DFT results

[r2SCAN+rVV10 shifted to the HSE06 gap] SrTa2S6 [C2/m]: refractive index at 589 nm (nearly perpendicular to the ab plane) = 2.95, refractive index at 589 nm (at 9° from a) = 3.35, refractive index at 589 nm (along b) = 3.38